DFT results

Hg2AsBr (space group I-42d) was studied in r²SCAN+rVV10, where its volume equals 31.7 Å³ per atom.

CaMo4Au2 (space group P4mm) was studied in r²SCAN, where its volume equals 17.7 Å³ per atom.

Ca2Si (space group P4/nmm) was studied in r²SCAN, where its volume equals 28.9 Å³ per atom.

VCrGe2 (space group P4mm) was studied in r²SCAN, where its volume equals 14.6 Å³ per atom.

AlV8N9 (space group R-3m) was studied in r²SCAN, where its volume equals 8.5 Å³ per atom.

CoTiW2S6 (space group P312) was studied in r²SCAN+rVV10, where its volume equals 17.3 Å³ per atom.

Within r²SCAN+rVV10, SnSb2Se3S (space group Pnma) is found to have a volume of 25.6 Å³ per atom.

(NO2)Zr2(PO4)F6 (space group I41md) was studied in r²SCAN, where its volume equals 21.6 Å³ per atom.

Cu4WO5 (space group Cm) was studied in r²SCAN, where its volume equals 13.0 Å³ per atom.

Fe8GaGe2 (space group Immm) was studied in r²SCAN, where its volume equals 12.8 Å³ per atom.

Zr2SnS6 (space group P-31m) was studied in r²SCAN+rVV10, where its volume equals 23.2 Å³ per atom.

Within r²SCAN, Ca2Mg4NiS7 (space group R-3m) is found to have a volume of 18.6 Å³ per atom.